DFT results

As replacing Ga near the interface between a HfO2 overlayer and GaAs(110), 1.1 Å into the GaAs from interface 2, the lower (110) face of GaAs against HfO2, at a site bonded to 3 As + 1 O by HSE06 (remark: one site in one model; one charge is only metastable; includes a wider rearrangement of the stack; the defect moves or rebonds away from this site; not converged with the cell's size; this method missed its lab check) → transition level above valence band of GaAs (-2/-3) 1.46 eV, transition level below conduction band of GaAs (-2/-3) -0.22 eV, transition level above valence band of amorphous HfO2 (-2/-3) 4.58 eV, transition level below conduction band of amorphous HfO2 (-2/-3) 0.98 eV, transition level above valence band of GaAs (-2/-4) 1.46 eV, transition level below conduction band of GaAs (-2/-4) -0.21 eV
V_As near the Al2O3/GaAs(001) interface (Ga-terminated GaAs), 4.7 Å into the GaAs from interface 1, the upper cation-terminated (001) face of GaAs against Al2O3, at a site bonded to 4 Ga by HSE06 (remark: one site in one model; one charge is only metastable; this method missed its lab check) → transition level above valence band of GaAs (+2/+1) -0.27 eV, transition level below conduction band of GaAs (+2/+1) 1.52 eV, transition level above valence band of amorphous Al2O3 (+2/+1) 2.47 eV, transition level below conduction band of amorphous Al2O3 (+2/+1) 2.96 eV